Computed values

Within RPBE on rescaled r2SCAN geometries, F trapped at a vacancy of Zr in ZrSi2 (Cmcm) (F next to 1 Si, host Si displaced off the lattice sites, including the vacancy's formation, F taken from F2 gas, removed Zr referred to the pure element) (remark: not checked against measurements) is found to have a solution energy E_sol excluding zero-point energy of 1.71 eV and a ΔE_sol (with r2SCAN ZPE correction) of 1.75 eV. The reaction OH* + phenol → OPh* + H2O (surface group's replacement) on hydroxylated anatase TiO2(001), with 4.7 terminal OH per nm² (1.28 nm² cell) was studied in transition-state theory on HSE06-D3(BJ)//r2SCAN+rVV10 (remark: not checked against measurements), where its log10(rate/s⁻¹) per free site from the gas at 1 Torr, 200 °C equals 2.7, its log10(rate/s⁻¹) per free site from the gas at 1 Torr, 300 °C equals 2.3, its log10(rate/s⁻¹) per free site from the gas at 1 Torr, 400 °C equals 2.0, its log10 of the rate coefficient in s⁻¹ for crossing the barrier out of the adsorbed state at 100 °C equals 3.0, its log10 of the rate coefficient in s⁻¹ for crossing the barrier out of the adsorbed state at 200 °C equals 5.0 and its log10 of the rate coefficient in s⁻¹ for crossing the barrier out of the adsorbed state at 300 °C equals 6.3. Within DD-r2SCAN, substitutional As next to substitutional As in Si (spin-polarized, total moment 0 μB at charge state +2 and 1 μB at charge state +1) (remark: the pair isn't bound at some charges; such values missed their lab check) is found to have a vertical emission energy for recombination of a conduction band electron with the defect in charge state +2 of 0.50 eV, a vertical photoionisation energy for electron release from charge state +1 of 0.92 eV, a vertical emission energy for radiative capture of a hole by the defect in charge state +1 of 0.23 eV and a vertical absorption energy for exciting a valence band electron to the defect at charge +2 of 0.64 eV. Within LAK on r2SCAN geometries, an O atom (neighbours Ga at 1.78 Å (which has 4 O), Ga at 1.79 Å (4 O); 3.28 Å from the defect) at an O vacancy holding one H (charge -1; as H on metal; the missing O was bonded to 2 Ga and 1 Zn; nearest metals Ga at 1.6 Å, Zn at 2.0 Å, Ga at 2.9 Å, Zn at 3.0 Å and Zn at 3.3 Å) in amorphous oxide of Ga and Zn in the atomic ratio 1:5 (remark: such values missed their lab check; a learned potential made the glass; metals trap two of the electrons, and in HSE06 such forms are almost never as stable as charge +1) is found to have a ¹⁷O QCC (C_Q) of -5.06 MHz and an electric field gradient asymmetry parameter of 0.77. An added F atom (bonded to 1 Hf at 1.94 Å; 0.1 Å into the monolayer WSe2 from the interface) at a Se vacancy with added 2 F (charge 0; 1.3 Å into the monolayer WSe2 from the interface) in a stack of a-HfO2 on monolayer WSe2 was studied in r2SCAN ΔSCF on HSE06+D3(BJ) geometries (remark: atoms' shifts narrowly missed their lab check; one small model of the interface), where its F 1s core binding energy relative to E_V of monolayer WSe2, with one-line calibration to experiment equals 683.38 eV. Mg on Al's site next to Ti on Al's site in wurtzite AlN (P63mc) (charge +1, spin 1/2, about Cs symmetry, nucleus: Mg with 4 N at 1.98 to 2.21 Å, part of the defect, 2.21 Å from the atom with the most spin) was studied in DD-PBE0 on HSE06 geometries, where its C_Q(²⁵Mg) equals 19.6 MHz and its ∫(ρ↑ − ρ↓) dV over the atom's Voronoi cell equals 0.027 electrons. Within LAK with a full core hole on r2SCAN geometries, the O atom (of those within 4 Å) whose 1s level changes most at an O vacancy (charge 0) in amorphous indium gallium zinc oxide with an atomic ratio of In:Ga:Zn = 10:1:1 (remark: such values missed their lab check; a learned potential made the glass; some sites may ionize in a larger cell; some sites aren't minima in HSE06; some sites include a lasting rearrangement of the glass) is found to have a ⟨E_onset⟩ of the O K edge (mean of 8 sites coordinated to 4 In, σ_abs = 0.25 Mb, broadening 1 eV, aligned to exp. ZnO peak) of 531.11 eV, a center of gravity of the O K-edge absorption from 528 to 548 eV (mean of 26 sites, 1 eV broadening, energy scale calibrated to the measured ZnO peak) of 538.23 eV, a center of gravity of the O K-edge absorption spectrum between 528 and 548 eV (broadened by 1 eV, calibrated against the measured peak of ZnO, lowest of 26 sites) of 537.96 eV, a max E_centroid across 26 sites for O K-edge XAS (528–548 eV, 1 eV broadening, calibrated on the measured ZnO peak) of 538.83 eV, a 1σ spread of the O K-edge absorption centroid over 26 sites of 0.23 eV and a center of gravity of the O K-edge absorption between 528 and 548 eV, averaged over the 4 sites with 2 In and 1 Ga nearest neighbors (1 eV broadening, calibrated against the experimental ZnO peak) of 538.44 eV. an intermediate of the gas-phase ligand exchange Ti(N(CH3)2)2Cl2 + SiH2Cl2 → Ti(N(CH3)2)Cl3 + SiH2ClN(CH3)2 (singlet, with both the reactant and the product bonds) was studied in ωB97X-D3(BJ), where its Si–N separation for the bond created by the reaction equals 2.00 angstrom and its Si-N Mayer bond order (bond formed by the reaction) equals 0.59. gaseous BMe2(hfac)⁻ (doublet, anion of: (hexafluoroacetylacetonato)dimethylborane) was studied in ωB97X-D3(BJ), where its Hirshfeld spin population of the hexafluoroacetylacetonate ligand equals 0.97. Within LC-ωPBE-D3(BJ)/SMD//B3LYP-D4, aqueous Si–Si hydrolysis of the silicon model cluster Si(SiH3)F2–SiH3 (alt. to lowest path found, associative mechanism, pure H₂O, 4 additional explicit H₂O) (remark: this method missed its lab check) is found to have a Gibbs energy of activation at 25 °C taken as the largest increase from the reactants or any preceding minimum of 96.9 kJ mol⁻¹. Ca on Ga's site next to In on Ga's site in beta-Ga2O3 (C2/m) (charge -1, on the Ga site with 6 O at 1.94 to 2.07 Å, atom: Ca with 6 O at 2.16 to 2.33 Å, part of the defect) was studied in PBEsol ΔSCF on r2SCAN geometries (remark: such values missed their lab check, which had only other elements), where its Ca 2p XPS chemical shift vs. Ca on the Ga site (q = -1) equals 0.03 eV. A Co interstitial defect in PbZrO3 (Pbam) (atoms exchanged with reservoirs of the pure elements) was studied in rev-vdW-DF2 with HSE06 band edges (remark: a lower state may be missing; not checked against measurements), where its formation energy for E_F in the middle of the band gap equals 1.67 eV and its lowest-formation-energy charge state at midgap equals 2 e. An O atom (bonded to 1 Ga and 3 Zn; 3.16 Å from the defect) at an O vacancy with one H 2.4 Å away (charge -1; as H on metal; the missing O was bonded to 1 Ga and 2 Zn; the metals nearest to the vacant site are Zn at 1.5 Å, Ga at 1.6 Å, Zn at 1.6 Å, Zn at 3.5 Å and Ga at 3.6 Å) in low-density non-crystalline InGaZnO4 (mass density 5.24 g/cm³) was studied in r2SCAN (remark: such values missed their lab check; a learned potential made the glass; metals trap two of the electrons, and in HSE06 such forms are almost never as stable as charge +1), where its ¹⁷O QCC (C_Q) equals -1.94 MHz and its electric field gradient asymmetry parameter equals 0.75. A Nb-on-In substitution in ordered In0.25Al0.75P (P-43m) (chemically ordered alloy) was studied in G₀W₀@r2SCAN + r2SCAN relaxation energies (remark: less sure for a partly filled d or f shell; the host's gap may be too narrow; not converged with the cell's size; not checked against measurements), where its (+2/+1) charge transition level above the VBM equals 0.61 eV. Within ωB97M-V//r2SCAN+rVV10, the ligand transfer F* + TiCl4 → Cl* + TiFCl3, which hands Cl to a top Zr atom (originally bonded to 5 F and 3 O; already with 2 Cl in place of as many F) on fluorinated monoclinic ZrO2(-111), with 18.0 F per nm² (1.33 nm² cell) (remark: r2SCAN+rVV10 missed its lab check on barriers; a ligand has nearly transferred in the adsorbed state; a lower path may exist; other bonds change too; the products lie above the transition state; the saddle covers only part of the step; the starting surface has a lower form; the surface is metastable, as it has a lower form) is found to have an activation energy E_a, referenced to the adsorbed state of 0.17 eV. A Zr atom (in Cl3Zr; bonded to 3 Cl, and to Si of the surface) of the adsorbed product of the step Si-H* + ZrCl4 → Si-ZrCl3* + HCl on Si0.5Ge0.5(100)-(2×1) with the dangling bond of every dimer atom saturated by one H (θ = 0.82 nm⁻²) was studied in r2SCAN on r2SCAN+rVV10 geometries (remark: one random arrangement of the alloy; the product may have lower forms; less sure, as electrons probably drifted into a level that the hole pulls down), where its Zr Bader charge (core-hole state, incl. hole charge) equals 1.80 e and its gain in QTAIM electron population of the adsorbate due to the core hole (exaggerates the charge transfer) equals 0.79. The band of the O-H stretch of hydrogen-bonded OH bonded to Si (one mode per cell) at the reacting site after the step O-H* + HfCp2Cl2 → O-Hf(C5H5)2Cl* + HCl on OH-terminated α-cristobalite SiO2(101) with 4.9 single Si-OH groups per nm² (cell covering 1.6 square nanometres) was studied in r2SCAN+rVV10 (remark: not checked against measurements; the product may have lower forms), where its absolute IR intensity A per cell (E-field perpendicular to the surface) equals 160 km/mol. Within B3LYP-D4/C-PCM, the fifth transition state in the aqueous cleavage of the Si-N bond of Si(NH2)2(OH)-N(SiH3)2 (a cluster model of silicon nitride) by two HF (3 further explicit waters, etchant at 1 mol/L, its parts already together, associative path; at this point: H transfer) is found to have an interatomic distance r(Si-N) for the bond to the departing group of 2.033 angstrom and a magnitude of the imaginary vibrational frequency of 957 cm⁻¹. An O atom (bonded to 3 Zn; 1.72 Å from the defect) at interstitial H (charge +1; as a hydroxyl; nearest metals Ga at 2.4 Å, Zn at 2.4 Å, Zn at 2.5 Å, Zn at 2.9 Å and Zn at 3.0 Å) in amorphous Ga-Zn oxide (Ga:Zn = 1:2) was studied in r2SCAN (remark: not checked against measurements; a learned potential made the glass; includes a lasting rearrangement of the glass; without the cell's charged background, about 0.2 eV higher per unit of positive charge; with the core hole its sign may differ), where its initial-state O 1s core-level shift (CLS) from the mean O binding energy in the defect-free film equals -0.17 eV and its change in the atom's initial-state O 1s binding energy on introducing the defect equals 0.51 eV. Within r2SCAN on HSE06 geometries, La on Zr's site next to a vacancy of O in ZrSiO4 (I41/amd) (charge 0, spin 1/2, about Cs symmetry, nucleus: Si with 3 O at 1.61 to 1.62 Å, with the most spin) (remark: this charge is never the stable one; the isotropic part lacks core polarization) is found to have a Fermi-contact hyperfine coupling a for silicon-29 of -545 MHz and an anisotropic ²⁹Si hyperfine constant b (A∥ = a + 2b) of -42.7 MHz. the aqueous cleavage of the Si-B bond of SiH2(OH)-BH3⁻ (a cluster model of boron-doped silicon) by water (helped by NH3) (3 additional explicit water molecules, 1 M etchant, direct pathway without adduct formation) was studied in PBE0-D3(BJ)/SMD//B3LYP-D4 (remark: this method missed its lab check), where its Gibbs energy of activation at 25 °C taken as the largest increase from the reactants or any preceding minimum equals 131.2 kJ mol⁻¹ and its log10 of the reaction rate per bond in 1/s from the Eyring equation at 25 °C with 1 M etchant equals -10.2. A Sn-on-Se substitution in ordered Mg0.125Zn0.875Se (F-43m) (ordered alloy, 16e site, 4 Zn neighbours at a mean 2.47 Å, pure elements as reservoirs) was studied in r2SCAN with HSE06 band edges (remark: not checked against measurements), where its formation energy for E_F in the middle of the band gap equals 4.08 eV and its lowest-formation-energy charge state at midgap equals 0.00 e. Within r2SCAN+rVV10, a surface Hf atom (bonded to 5 F and O, and to Cl of the adsorbate; 1.8 Å below the adsorbate-free surface's top heavy atom) beside intact adsorbed ZrCl4 on a-HfO2 (6.7 F/nm²) (θ = 0.84 nm⁻²) (remark: one small patch, and a learned potential made the glass; the surface is metastable, as it has a lower form; a bond of the surface opens) is found to have a smallest bond length d(Hf–F) of 1.89 angstrom, a largest bond length d(Hf–F) of 2.17 angstrom, a Hf-O bond distance of 1.97 angstrom and a Hf(surface)-Cl(adsorbate) bond distance of 3.06 angstrom. An ordered monolayer of the carboxylic acid C3H6O2 (R-COOH → RCOO* + ½ H2, R = ethyl) on clean iridium (111) surface was studied in r2SCAN+rVV10 on rev-vdW-DF2 geometries (remark: this kind of calculation missed its lab check), where its packing density with the lowest energy per molecule among 3.93, 4.49 and 5.24 equals 4.49 molecules/nm². AlH(dmap) adsorbed on Al/Cu-terminated η2-CuAl(001) (axes b < c < a) (dmap: 1-dimethylamino-2-propoxide) was studied in rev-vdW-DF2, where its ΔWF on adsorption, 1.23 nm² per adsorbate equals -1.45 eV and its highest harmonic wavenumber of the adsorbate equals 3040 cm⁻¹. Within PBEsol, a cluster of 6 manganese atoms on the ruthenium (0001) surface with a quarter monolayer of oxygen ordered (2×2) in hcp hollow sites (no chemical reaction with the support) (remark: the same calculation in r2SCAN+rVV10 missed its lab check; a larger cell may hold a lower, longer shape; rests on an intact structure that is metastable against reacting with the surface) is found to have an energy of the heaped or upright form relative to the flat-lying form of 0.46 eV. One N2 molecule in amorphous phase of Y2Si2O7 (most favorable site in one cell, center to nearest glass atom 2.39 Å before insertion, shortest contact after insertion 2.54 Å for N–O) was studied in PBE0-D3(BJ) on r2SCAN+rVV10 geometries (remark: not checked against measurements; a learned potential made the glass), where its insertion energy (from the gas phase, negative when bound) equals 0.64 eV. the reaction SiH2I2* → SiHI2* + H* on Ru/Si-terminated CsCl-type RuSi(110) precovered with 5.1 I per nm² (0.97 nm² cell) was studied in r2SCAN+rVV10//rev-vdW-DF2 (remark: the same calculation in rev-vdW-DF2 missed its lab check on clean surfaces' barriers; it binds differently on the clean surface; the clean surface's value is doubtful), where its ΔΔE_TS (covered − clean, each vs. gas phase) equals 1.83 eV. Bi migration by the vacancy mechanism in RuAl (Pm-3m) (on Ru's site, paired with a vacancy of Ru) was studied in optB86b-vdW on r2SCAN geometries (remark: not checked against measurements; may not be converged with the cell's size), where its vacancy–solute binding energy, positive for attraction equals 0.28 eV. A Hf-on-Si substitution in beta-Si3N4 (q = -2) was studied in PBEsol (partly with r2SCAN force constants) + T-matrix (remark: not checked against measurements; the defect's scattering is probably a little low; a charged defect's resonance can depend on the cell's size; this method makes the pure crystal's conductivity far too high), where its lowest resonant phonon-scattering frequency, sharp or broad, from the scattering phase shifts equals 2.9 THz. Within r2SCAN with semicore states, an O atom (bonded to 2 In and 2 Ga at 1.91 to 2.32 Å) in amorphous oxide of In and Ga in the atomic ratio 1:1 (quenched, defect-free, sample ID 8) (remark: such values missed their lab check; a learned potential made the glass) is found to have a ¹⁷O QCC (C_Q) of 3.17 MHz. Within r2SCAN, an In atom (bonded to 6 O; 2.70 Å from the defect) at an O vacancy (charge +2; the missing O was bonded to 3 In; nearest metals In at 2.2 Å, In at 2.4 Å, In at 2.7 Å, Zn at 2.9 Å and In at 3.4 Å) in amorphous oxide of In and Zn in the atomic ratio 5:1 (remark: not checked against measurements; a learned potential made the glass; without the cell's charged background, about 0.2 eV higher per unit of positive charge; with the core hole its sign may differ) is found to have an initial-state In 1s core-level shift (CLS) from the mean In binding energy in the defect-free film of 0.50 eV and a change in the atom's initial-state In 1s binding energy on introducing the defect of 0.54 eV.